At the ωB97X-D3(BJ) level, gaseous Ni(CO)2(N2)⁺ (doublet, cation of: dicarbonyl(dinitrogen)nickel) shows a distance from the nickel centre to a ligand carbon atom of 1.955 Å, a distance from the nickel centre to a ligand nitrogen atom of 2.061 Å, a ∠C–Ni–C of 161 ° and a C-Ni-N bond angle of 99 °.
At the ωB97X-D3(BJ) level, the transition state of the gas-phase silylation Ni(CH2CHCH2)Cp + SiH4 → Ni(CH2CHCH2)(SiH3) + CpH (singlet pathway) shows a bond-breaking Ni···C distance of 2.01 Å, a breaking-bond Ni-C MBO of 0.96, a bond-breaking H···Si distance of 2.02 Å, a breaking-bond H-Si MBO of 0.22, a distance between the Ni and Si atoms of the bond being made of 2.26 Å and a Mayer bond order of the forming Ni-Si bond of 0.65.
According to ωB97X-D3(BJ), the transition state of the gas-phase protolysis Ni(CH2CHCH2)Cp + CH3OH → Ni(CH3O)Cp + CH3CHCH2 (on the triplet potential energy surface) has a bond-breaking Ni···C distance of 2.17 Å, a breaking-bond Ni-C MBO of 0.74, a bond-breaking H···O distance of 1.20 Å, a breaking-bond H-O MBO of 0.42, a distance between the Ni and O atoms of the bond being made of 1.92 Å and a Mayer bond order of the forming Ni-O bond of 0.50.
According to ωB97X-D3(BJ), the product complex of the gas-phase protolysis Ni(CH2CHCH2)Cp + HCOOH → Ni(HCOO)Cp + CH3CHCH2 (singlet state) has a length of the Ni–C bond that is cleaved in the reaction of 2.03 Å, a MBO(Ni–C) for the bond broken during the reaction of 1.19, a length of the H–O bond that is cleaved in the reaction of 2.66 Å, a MBO(H–O) for the bond broken during the reaction of 0.00, a nickel–oxygen distance for the bond that the reaction forms of 1.87 Å and a Mayer bond order of the Ni–O bond formed in the reaction of 0.65.
According to ωB97X-D3(BJ), the transition state for gas-phase ligand exchange between Ni(CH2CHCH2)2 and Si2H6 to give NiH(CH2CHCH2) and CH2CHCH2SiH2SiH3 (singlet pathway) has a bond-breaking Ni···C distance of 2.08 Å, a breaking-bond Ni-C MBO of 1.01, a bond-breaking Si···H distance of 2.13 Å, a breaking-bond Si-H MBO of 0.18, a distance between the Ni and H atoms of the bond being made of 1.47 Å and a Mayer bond order of the forming Ni-H bond of 0.66.
At the PBE0-D3(BJ) level, gaseous Ni(CO)3(NCMe) (NCMe: acetonitrile) shows a r(Ni-C) between the central atom and the ligand of 1.787 Å, a r(Ni-N) between the central atom and the ligand of 1.955 Å, a q_IAO of the central Ni of 0.66 e and a Bader charge of the central Ni atom of 0.54 e.
At the ωB97X-D3(BJ) level, gaseous Ni(CO)2(PH3)⁺ (doublet, cation of: dicarbonyl(phosphine)nickel) shows a distance from the nickel centre to a ligand carbon atom of 1.941 Å, a Ni-P internuclear distance of 2.305 Å, a ∠C–Ni–C of 102 °, a smallest carbon–nickel–phosphorus angle of 105 ° and a maximum C-Ni-P angle of 153 °.
According to ωB97X-D3(BJ), gaseous NiMe2⁻ (doublet, anion of: dimethylnickel) has a distance from the nickel centre to a ligand carbon atom of 1.989 Å and a ∠C–Ni–C of 180 °.
According to ωB97X-D3(BJ), the product-side complex in the gas-phase protolytic ligand exchange Ni(CH2CHCH2)2 + HCl → Ni(CH2CHCH2)Cl + CH3CHCH2 (singlet state) has a length of the Ni–C bond that is cleaved in the reaction of 2.11 Å, a MBO(Ni–C) for the bond broken during the reaction of 0.90, a length of the H–Cl bond that is cleaved in the reaction of 3.56 Å, a MBO(H–Cl) for the bond broken during the reaction of 0.00, a nickel–chlorine distance for the bond that the reaction forms of 2.17 Å and a Mayer bond order of the Ni–Cl bond formed in the reaction of 0.81.
According to ωB97X-D3(BJ), an intermediate of the gas-phase ligand exchange Ni(CH2CHCH2)Cp + AlCl3 → NiCpCl + Al(CH2CHCH2)Cl2 (spin multiplicity 1, containing both the breaking and the forming bonds) (remark: spin-contaminated) has a length of the Ni–C bond that is cleaved in the reaction of 2.07 Å, a MBO(Ni–C) for the bond broken during the reaction of 1.04, a length of the Al–Cl bond that is cleaved in the reaction of 2.25 Å, a MBO(Al–Cl) for the bond broken during the reaction of 0.69, a nickel–chlorine distance for the bond that the reaction forms of 2.25 Å and a Mayer bond order of the Ni–Cl bond formed in the reaction of 0.59.
According to ωB97X-D3(BJ), gaseous Ni(CO)2 (name: dicarbonylnickel) has a distance from the nickel centre to a ligand carbon atom of 1.774 Å and a ∠C–Ni–C of 145 °.